Computed values

scalar-relativistic CCSD(T) gives a pair of neutral Re and Au atoms in vacuum (lowest-energy electronic solution found, head-on encounter, energy as E_CM) (remark: not checked against measurements; lacks spin-orbit coupling, which matters here) a distance of closest approach at 1 eV of 2.062 Å, a distance of closest approach at 30 eV of 1.523 Å, a distance of closest approach at 100 eV of 1.251 Å and a distance of closest approach at 300 eV of 1.015 Å. scalar-relativistic CCSD(T) gives an isolated pair of neutral C and Fe atoms (lowest electronic state found, head-on collision, by centre-of-mass energy) (remark: not checked against measurements) a distance of closest approach at 1 eV of 1.206 Å, a distance of closest approach at 3 eV of 1.153 Å, a distance of closest approach at 10 eV of 1.036 Å, a distance of closest approach at 30 eV of 0.881 Å, a distance of closest approach at 100 eV of 0.692 Å and a distance of closest approach at 300 eV of 0.520 Å. scalar-relativistic Hartree-Fock gives an isolated pair of neutral O and Se atoms (lowest electronic state found, head-on collision, by centre-of-mass energy) (remark: not checked against measurements) a distance of closest approach at 1 eV of 1.363 Å, a distance of closest approach at 3 eV of 1.302 Å, a distance of closest approach at 10 eV of 1.184 Å, a distance of closest approach at 30 eV of 1.033 Å, a distance of closest approach at 100 eV of 0.830 Å and a distance of closest approach at 300 eV of 0.616 Å. scalar-relativistic PBE0 gives a pair of neutral Ga and Tl atoms in vacuum (lowest-energy electronic solution found, head-on encounter, energy as E_CM) (remark: not checked against measurements; lacks spin-orbit coupling, which matters here) a distance of closest approach at 1 eV of 2.034 Å, a distance of closest approach at 3 eV of 1.896 Å, a distance of closest approach at 10 eV of 1.672 Å, a distance of closest approach at 30 eV of 1.431 Å and a distance of closest approach at 100 eV of 1.162 Å. scalar-relativistic MP2 predicts that a pair of neutral Ne and Cr atoms in vacuum (lowest-energy electronic solution found, head-on encounter, energy as E_CM) (remark: not checked against measurements) has a distance of closest approach at 1000 eV of 0.4019 Å and a distance of closest approach at 3000 eV of 0.2507 Å. scalar-relativistic CCSD(T) gives a pair of neutral Al and Zn atoms in vacuum (lowest-energy electronic solution found, head-on encounter, energy as E_CM) (remark: not checked against measurements) a distance of closest approach at 1 eV of 2.019 Å, a distance of closest approach at 3 eV of 1.791 Å, a distance of closest approach at 10 eV of 1.478 Å, a distance of closest approach at 30 eV of 1.168 Å, a distance of closest approach at 100 eV of 0.891 Å and a distance of closest approach at 300 eV of 0.680 Å. scalar-relativistic CCSD(T) predicts that a pair of neutral Ca and Ge atoms in vacuum (lowest-energy electronic solution found, head-on encounter, energy as E_CM) (remark: not checked against measurements) has a distance of closest approach at 1000 eV of 0.526 Å and a distance of closest approach at 3000 eV of 0.3576 Å. scalar-relativistic MP2 gives a pair of neutral Mo and Tl atoms in vacuum (lowest-energy electronic solution found, head-on encounter, energy as E_CM) (remark: not checked against measurements; lacks spin-orbit coupling, which matters here) a distance of closest approach at 1 eV of 2.266 Å, a distance of closest approach at 3 eV of 2.087 Å, a distance of closest approach at 10 eV of 1.830 Å, a distance of closest approach at 30 eV of 1.557 Å and a distance of closest approach at 100 eV of 1.248 Å. scalar-relativistic Hartree-Fock predicts that a pair of neutral C and Si atoms in vacuum (lowest-energy electronic solution found, head-on encounter, energy as E_CM) (remark: not checked against measurements) has a distance of closest approach at 1 eV of 1.358 Å, a distance of closest approach at 3 eV of 1.296 Å, a distance of closest approach at 10 eV of 1.156 Å, a distance of closest approach at 30 eV of 0.950 Å, a distance of closest approach at 100 eV of 0.674 Å and a distance of closest approach at 300 eV of 0.4664 Å. scalar-relativistic CCSD(T) gives an isolated pair of neutral Na and Cd atoms (lowest electronic state found, head-on collision, by centre-of-mass energy) (remark: not checked against measurements) a distance of closest approach at 1000 eV of 0.506 Å and a distance of closest approach at 3000 eV of 0.3355 Å. scalar-relativistic ωB97M-V gives an isolated pair of neutral Na and Ga atoms (lowest electronic state found, head-on collision, by centre-of-mass energy) (remark: not checked against measurements) a distance of closest approach at 1 eV of 2.087 Å, a distance of closest approach at 3 eV of 1.804 Å, a distance of closest approach at 10 eV of 1.433 Å, a distance of closest approach at 30 eV of 1.138 Å, a distance of closest approach at 100 eV of 0.877 Å and a distance of closest approach at 300 eV of 0.657 Å. scalar-relativistic PBE0 predicts that a pair of neutral N and S atoms in vacuum (lowest-energy electronic solution found, head-on encounter, energy as E_CM) (remark: not checked against measurements) has a distance of closest approach at 1000 eV of 0.3173 Å and a distance of closest approach at 3000 eV of 0.1873 Å. scalar-relativistic CCSD(T) gives an isolated pair of neutral Al and Pd atoms (lowest electronic state found, head-on collision, by centre-of-mass energy) (remark: not checked against measurements) a distance of closest approach at 1 eV of 1.671 Å, a distance of closest approach at 3 eV of 1.593 Å, a distance of closest approach at 10 eV of 1.435 Å, a distance of closest approach at 30 eV of 1.235 Å, a distance of closest approach at 100 eV of 0.994 Å and a distance of closest approach at 300 eV of 0.756 Å. scalar-relativistic MP2 predicts that a pair of neutral Se and Br atoms in vacuum (lowest-energy electronic solution found, head-on encounter, energy as E_CM) (remark: not checked against measurements) has a distance of closest approach at 1 eV of 1.804 Å, a distance of closest approach at 3 eV of 1.724 Å, a distance of closest approach at 10 eV of 1.568 Å, a distance of closest approach at 30 eV of 1.360 Å, a distance of closest approach at 100 eV of 1.086 Å and a distance of closest approach at 300 eV of 0.833 Å. scalar-relativistic LDA gives a pair of neutral H and Cu atoms in vacuum (lowest-energy electronic solution found, head-on encounter, energy as E_CM) (remark: not checked against measurements) a distance of closest approach at 1000 eV of 0.1584 Å and a distance of closest approach at 3000 eV of 0.0796 Å. scalar-relativistic LDA gives a pair of neutral Mo and Tc atoms in vacuum (lowest-energy electronic solution found, head-on encounter, energy as E_CM) (remark: not checked against measurements) a distance of closest approach at 1000 eV of 0.673 Å and a distance of closest approach at 3000 eV of 0.4776 Å. scalar-relativistic Hartree-Fock gives a pair of neutral H and Nb atoms in vacuum (lowest-energy electronic solution found, head-on encounter, energy as E_CM) (remark: not checked against measurements) a distance of closest approach at 1 eV of 1.293 Å, a distance of closest approach at 3 eV of 1.182 Å, a distance of closest approach at 10 eV of 0.977 Å, a distance of closest approach at 30 eV of 0.752 Å, a distance of closest approach at 100 eV of 0.522 Å and a distance of closest approach at 300 eV of 0.335 Å. scalar-relativistic Hartree-Fock gives a pair of neutral Sc and Ir atoms in vacuum (lowest-energy electronic solution found, head-on encounter, energy as E_CM) (remark: not checked against measurements) a distance of closest approach at 300 eV of 0.849 Å, a distance of closest approach at 1000 eV of 0.629 Å and a distance of closest approach at 3000 eV of 0.4476 Å. scalar-relativistic CCSD(T) predicts that an isolated pair of neutral Be and Ar atoms (lowest electronic state found, head-on collision, by centre-of-mass energy) (remark: not checked against measurements) has a distance of closest approach at 1 eV of 2.136 Å, a distance of closest approach at 3 eV of 1.625 Å, a distance of closest approach at 10 eV of 1.265 Å, a distance of closest approach at 30 eV of 0.997 Å, a distance of closest approach at 100 eV of 0.697 Å and a distance of closest approach at 300 eV of 0.4521 Å. scalar-relativistic PBE0 gives a pair of neutral He and Ge atoms in vacuum (lowest-energy electronic solution found, head-on encounter, energy as E_CM) (remark: not checked against measurements) a distance of closest approach at 1000 eV of 0.2293 Å and a distance of closest approach at 3000 eV of 0.1299 Å. scalar-relativistic LDA gives a pair of neutral B and Fe atoms in vacuum (lowest-energy electronic solution found, head-on encounter, energy as E_CM) (remark: not checked against measurements) a distance of closest approach at 1000 eV of 0.3121 Å and a distance of closest approach at 3000 eV of 0.1916 Å. scalar-relativistic r2SCAN gives a pair of neutral Na and Rb atoms in vacuum (lowest-energy electronic solution found, head-on encounter, energy as E_CM) (remark: not checked against measurements) a distance of closest approach at 1000 eV of 0.4726 Å and a distance of closest approach at 3000 eV of 0.3087 Å. scalar-relativistic PBE0 predicts that a pair of neutral Hf and W atoms in vacuum (lowest-energy electronic solution found, head-on encounter, energy as E_CM) (remark: not checked against measurements) has a distance of closest approach at 300 eV of 0.970 Å, a distance of closest approach at 1000 eV of 0.750 Å and a distance of closest approach at 3000 eV of 0.573 Å. scalar-relativistic CCSD(T) predicts that a pair of neutral P and Ag atoms in vacuum (lowest-energy electronic solution found, head-on encounter, energy as E_CM) (remark: not checked against measurements) has a distance of closest approach at 1 eV of 1.804 Å, a distance of closest approach at 3 eV of 1.693 Å, a distance of closest approach at 10 eV of 1.497 Å, a distance of closest approach at 30 eV of 1.266 Å, a distance of closest approach at 100 eV of 1.009 Å and a distance of closest approach at 300 eV of 0.789 Å.